AlGa in R-3m, -1.5% biaxial strain in the (0001) plane by r2SCAN (remark: doubtful: the k-mesh, or the interpolation on it, may be too coarse) → strain energy 3.830 meV per atom, avg. in-plane stress (+ = tension) -2.439 GPa
Ca4GeMg4Si3 in #107, +1.5% biaxial strain in the (001) plane by PBEsol → strain energy 2.919 meV per atom, avg. in-plane stress (+ = tension) 1.381 GPa
Lu2AlNbO7 (lutetium aluminum niobium oxide) in #8, -0.8% biaxial strain in the (001) plane by PBEsol → strain energy 1.270 meV per atom, avg. in-plane stress (+ = tension) -1.628 GPa
Br4Rb2S in #139, +1.5% shear strain between [100] and [001] by PBEsol → strain energy 0.163 meV per atom, shear stress σs 0.096 GPa
CuNbO3 in C2/m, +1.5% uniaxial strain along [001] by PET-MAD-S 1.6 (machine-learned potential) → strain energy 0.712 meV per atom, applied uniaxial stress (σ > 0 for tension) 1.083 GPa
CuGaTi2O6 in R3, -3.6% biaxial strain in the (10-10) plane by MACE-MPA-0 (machine-learned potential) → strain energy 22.61 meV per atom, avg. in-plane stress (+ = tension) -9.634 GPa
VCo5Ga6 in Immm, +3% biaxial strain in the (010) plane by SevenNet-l3i5 (machine-learned potential) → strain energy 6.899 meV per atom, avg. in-plane stress (+ = tension) 3.235 GPa
W3Au intermetallic in #223, +1.6% uniaxial strain along [111], other dimensions held by SevenNet-l3i5 (machine-learned potential) → strain energy 3.651 meV per atom, applied uniaxial stress (σ > 0 for tension) 4.359 GPa
Sn4Si9C in Cm, -0.8% uniaxial strain along [001] by HSE06 → strain energy 0.732 meV per atom, applied uniaxial stress (σ > 0 for tension) -1.325 GPa
C2CaO6Sn in #148, +3% biaxial strain in the (0001) plane by r2SCAN → strain energy 7.380 meV per atom, avg. in-plane stress (+ = tension) 3.139 GPa
Ag6Al6MoTi2W in #69, +1.2% uniaxial strain along [010] by EAM (force field) → strain energy 0.323 meV per atom, applied uniaxial stress (σ > 0 for tension) 0.506 GPa
In7Te10 (indium telluride) in #155, +1.5% biaxial strain in the (0001) plane, other dimensions held by PBEsol → strain energy 1.668 meV per atom, avg. in-plane stress (+ = tension) 0.480 GPa
O2Si in #230, -0.75% biaxial strain in the (111) plane by r2SCAN → strain energy 0.630 meV per atom, avg. in-plane stress (+ = tension) -0.735 GPa
C8MoNb4Si3 in #156, +0.8% biaxial strain in the (0001) plane by PBEsol → strain energy 1.614 meV per atom, avg. in-plane stress (+ = tension) 2.800 GPa
Ni3Sn4 intermetallic in #12, +4.5% shear strain between [001] and [010] by PET-OMAD-S (machine-learned potential) → strain energy 5.841 meV per atom, shear stress σs 2.343 GPa
InSiTe3 in #162, +1% biaxial strain in the (0001) plane, other dimensions held by r2SCAN+D3(BJ) → strain energy 2.034 meV per atom, avg. in-plane stress (+ = tension) 1.036 GPa
LaHfSbO6 in P312, -1% biaxial strain in the (11-20) plane by SevenNet-0 (machine-learned potential) → strain energy 1.645 meV per atom, avg. in-plane stress (+ = tension) -1.818 GPa
Pb3MgS4 (lead magnesium sulfide) in #123, +3% biaxial strain in the (001) plane by PBEsol → strain energy 18.88 meV per atom, avg. in-plane stress (+ = tension) 3.896 GPa
Ti2VTe4 (titanium vanadium telluride) in #2, +1.6% biaxial strain in the (001) plane by CHGNet 0.3.0 (machine-learned potential) → strain energy 1.318 meV per atom, avg. in-plane stress (+ = tension) 0.540 GPa
ZnCdHg4S2Se4 in Cm, +1.5% biaxial strain in the (100) plane by PBEsol → strain energy 2.615 meV per atom, avg. in-plane stress (+ = tension) 1.114 GPa
LaLuO3 (lanthanum lutetium oxide) in #156, -1.6% biaxial strain in the (11-20) plane by PET-OMat-S (machine-learned potential) → strain energy 3.307 meV per atom, avg. in-plane stress (+ = tension) -2.292 GPa
SrCaTe4 in P4/nbm, +0.8% uniaxial strain along [110] by PBEsol → strain energy 0.475 meV per atom, applied uniaxial stress (σ > 0 for tension) 0.681 GPa
La4N2O3 in #12, +2.4% biaxial strain in the (001) plane, other dimensions held by SevenNet-l3i5 (machine-learned potential) → strain energy 12.07 meV per atom, avg. in-plane stress (+ = tension) 3.771 GPa
VMn3Se6 in R-3, -0.8% biaxial strain in the (0001) plane by SevenNet-0 (machine-learned potential) → strain energy 0.658 meV per atom, avg. in-plane stress (+ = tension) -0.624 GPa